Simulation summary

crystal	case	method	remark	Ru 3d5/2 XPS peak position on a Fermi-referenced binding-energy scale calibrated with one measured line [eV]	Ru 3d5/2 binding energy shift relative to the substrate peak [eV]	Ru 3d5/2 CLS in the initial-state approximation, relative to the substrate peak [eV]	final-state term of ΔE_B(Ru 3d5/2) relative to the substrate peak [eV]
bare Ru(0001)	surface Ru atom (bonded to H and 9 Ru; level with the adsorbate-free surface's top heavy atom; one of 2 alike) beside the adsorbed product of the step Ru(EtCp)2 → C14H17Ru* + H* (Ru(EtCp)2 dissociates at a C-H bond of an ethyl's CH3), coverage 0.99 per nm²	r2SCAN ΔSCF on r2SCAN+rVV10 geometries	its lab check passed, but had no case like this; the product may have lower forms	279.65	-0.34	-0.28	-0.06